Calculated properties

electron-impact ion-pair formation of Zr⁺ and I⁻ from gas-phase ZrI | CCSD(T)//ωB97X-D3(BJ) (remark: not checked against measurements; a ground state's spin is unsure; an atom's spin-orbit lowering may be too small) | reaction threshold energy from thermochemistry at 0 K 6.71 eV
melt-quenched amorphous InGaZnO4 (quench rate 270 K/ps), O atom (neighbours Zn at 1.86 Å (which has 3 O), Ga at 1.88 Å (3 O), Zn at 1.93 Å (4 O); 2.49 Å from the defect) at an O vacancy (charge +1; the missing O was bonded to 1 Ga and 2 Zn; nearest metals Ga at 1.6 Å, Zn at 2.0 Å, Zn at 2.4 Å, Ga at 2.7 Å and Ga at 2.7 Å) | HSE06 on r²SCAN geometries (remark: a learned potential made the glass; this form is never the stable one in HSE06) | s-channel spin population in the atom's projector augmented-wave sphere 0.009 electrons | p-electron spin moment of the atom within its PAW sphere 0.061 electrons
the gas-phase dissociation SnMe2(vinyl) → SnMe(vinyl) + CH3 | PBE0-D3(BJ)//ωB97X-D3(BJ) (remark: not checked against measurements) | bond strength (BDE, 0 K) 1.62 eV
fluorinated m-HfO2(-111) with 18.3 F/nm², ligand transfer F* + AlH(CH3)2 → H* + AlF(CH3)2, which hands H to a top Hf atom (originally bonded to 5 F and 3 O), A = 1.31 nm² per surface cell | r²SCAN+rVV10 (remark: other bonds change too; the starting site has a lower form; the surface is metastable, as it has a lower form) | ZPE correction to Ea (from the adsorbed state) -0.02 eV | change in zero-point energy from the separated reactants to the transition state 0.10 eV | zero-point vibrational energy correction to the overall reaction energy, separated reactants to separated products 0.06 eV